First-principles data

ordered BCl1.5I1.5 (P-6); DFT-LDA (remark: doubtful: it relaxed to a cell whose proportions differ from the given one's by over 8%); static dielectric constant 3.8
NbLiSeO6 (R3); GGA-PBEsol; static dielectric constant 40.7
Zn2Mg2S3Te (Amm2), -3.6% [010] uniaxial strain, lateral dimensions fixed; r²SCAN; static dielectric constant 7.9
TlPbTeBr (R3m); GGA-PBEsol (remark: doubtful); static dielectric constant 30.7
PdKCsCl4 (Pmmm), (001) plane strained biaxially by -1.5%; r²SCAN; static dielectric constant 4.6
PtCs2Cl2Br2 (Pmm2); r²SCAN; static dielectric constant 4.8
GaSnRbF6 (P1); GGA-PBEsol; static dielectric constant 16.4
LiZn2AlSe4 (I-4); r2SCAN+D3(BJ); static dielectric constant 8.1
VAg2KO4 (I-42m), at 2.5 GPa; GGA-PBEsol (remark: doubtful); static dielectric constant 15.0
chalcopyrite MgSiP2 (I-42d), -2% uniaxial strain along [110]; r²SCAN; static dielectric constant 10.0
RbBrF2 (R-3m); GGA-PBEsol; static dielectric constant 5.3
SnIn4O8 (C2/m), uniaxial strain ∥ [001]: -0.8%; GGA-PBEsol (remark: doubtful); static dielectric constant 11.3
two-layer pseudowollastonite (CaSiO3) (C2/c), +2% (001) biaxial strain, out-of-plane dimension fixed; r²SCAN; static dielectric constant 10.3 [lab value: unstrained CaSiO3 (α, C2/c): static permittivity 6.82 (ceramic, microwave frequency)]
V2CaO6 (C2/m), uniaxial strain ∥ [001]: -1%; GGA-PBEsol; static dielectric constant 11.0 [lab value: unstrained V2CaO6 (monoclinic, C2/m): static permittivity 10.2 (ceramic, microwave frequency, 95.5% dense)]
Mg2HfO4 (C2/m); r2SCAN+D3(BJ); static dielectric constant 12.6
ordered AlP0.75As0.25 (P-4m2); GGA-PBEsol; static dielectric constant 10.7
Na2Y2S2TeSe (Amm2); r²SCAN; static dielectric constant 18.7
CsBrF2 (R-3m), (0001) plane strained biaxially by +0.75%; GGA-PBEsol; static dielectric constant 8.2
ordered Cd0.25Zn0.75Te (P-4m2); r²SCAN; static dielectric constant 10.7
ordered Mg0.8Hg0.2S (R3m); GGA-PBEsol (remark: doubtful); static dielectric constant 8.6
GaCsC2S6 (R-3); r²SCAN (remark: doubtful); static dielectric constant 12.8
Ba2AsCl (R-3m); GGA-PBEsol (remark: doubtful); static dielectric constant 17.4
NbLuO4 (P4/nbm); GGA-PBEsol; static dielectric constant 25.1 [lab value: NbLuO4 (C2/c): static permittivity 17.4 (ceramic, microwave frequency (GHz))]
Li3MoO3F3 (R3); r²SCAN; static dielectric constant 9.7